Computed values

AuMoTi2 [Fm-3m], (110) surface, 4.5 Å film by EAM (force field) => surface energy 1.32 J/m²
Mg3TiRh4 [R-3m], (11-20) surface, 6.5 Å film by r²SCAN => surface energy 1.84 J/m²
AlNb2Sb3 [P-4m2], neutral helium interstitial, 24-atom cell, from the pure elements by r2SCAN+SOC (remark: doubtful: it includes the strain energy of another functional's geometry) => formation energy 2.75 eV
ordered ScAs0.5Sb0.5 [R-3m], germanium replacing antimony, 1 in 7 by mTASK => density of states within about 0.4 eV of the Fermi level 0.139 states/eV per atom
Zn7Cu2La3 [C2/m], (100) surface, 4.4 Å film by r²SCAN => mean distance to the nearest neighbour 2.638 Å, distance between the film's outermost nuclei 3.119 Å, shortest distance between two atoms 2.453 Å
AgAuGe4P4 [P2/c] by r²SCAN => mean distance from Ag to its 2 nearest neighbours 2.563 Å
ScRbTe2 [P6_3/mmc], (11-20) surface, 8.5 Å film by GAM => ionization energy 4.12 eV
CdSn2TeS2 [Cmcm] by r²SCAN => formation energy -0.39 eV per atom
Sn2In2Cu [C2/c] by GGA-PBEsol => density of states within about 0.2 eV of the Fermi level 0.400 states/eV per atom
GeTeSe [P2_1/c] by PET-MAD-S 1.6+D3(BJ) (machine-learned potential) => highest zone-centre vibration of the computed cell 298.6 cm⁻¹
AgBrCl, neutral Br-on-Cl antisite in a sheet, 36-atom cell by HSEsol (remark: doubtful: the run may have ended in a false, metastable or unconverged electronic or spin state) => density of states within about 0.4 eV of the Fermi level 0.696 states/eV per atom
hollandite-type MnO2, (110) surface, 6.9 Å film by r²SCAN (remark: not the ground state) => largest spin moment on one atom 2.666 μB
LuScCu2O2SeS [Imm2] by HSE (remark: doubtful: it includes the strain energy of another functional's geometry) => energy of mixing from LuScCu2O2Se2 and LuScCu2O2S2 in the P4mm structure 4.829 meV/atom
Co2Ni3Al2 [C2/m], (100) surface, 3.7 Å film by AM05 => density of states within about 0.2 eV of the Fermi level 1.528 states/eV per atom, spin polarisation near the Fermi level -66.70 %, largest spin moment on one atom 1.490 μB
Zn2NbHf [P4/mmm], scandium replacing hafnium, 1 in 8 by r²SCAN => density of states within about 0.4 eV of the Fermi level 0.592 states/eV per atom
GaNi4Zr2Sb [P-3m1], (10-10) surface, 10.7 Å film by HSE => density of states within about 0.2 eV of the Fermi level 0.451 states/eV per atom
Co4Pt2Cu [R-3m], (11-20) surface, 6.5 Å film by GGA-PBEsol => density of states within about 0.2 eV of the Fermi level 1.077 states/eV per atom, spin polarisation near the Fermi level -63.20 %, largest spin moment on one atom 1.962 μB
MnTlSbI6 [P312], neutral iodine monovacancy, 27-atom cell by SCAN0 (remark: doubtful) => calculated widest gap near the Fermi level 1.760 eV, calculated gap between filled and empty levels 1.760 eV, net spin moment of the cell 16 μB
YLa4Mg3 [P4/mmm], strontium replacing yttrium, 1 in 4 by PET-MAD-S 1.6 (machine-learned potential) (remark: doubtful: it relaxed to a cell whose proportions differ from the given one's by over 8%) => substitution energy 0.37 eV
La4GeAsS2 [P2/m], neutral arsenic monovacancy, 32-atom cell, from the pure elements by DFT-LDA (remark: doubtful: it includes the strain energy of another functional's geometry) => formation energy 3.96 eV
FeSeO3F [P21/c] by r2SCAN+rVV10 (remark: not the ground state) => calculated widest gap near the Fermi level 1.693 eV, calculated gap between filled and empty levels 1.693 eV
Al3Fe2Mn, (101)-oriented film, about 8 Å thick ({310} on the underlying cubic axes), with In for the outermost Al by AM05 => work function 3.84 eV
Sn3AuSb [P2_1/c] by GGA-PBEsol => volume 26.7 Å³ per atom
Al6Zn2Ag3 [R-3m], magnesium replacing zinc, 1 in 8 by GGA-PBEsol => substitution energy -0.06 eV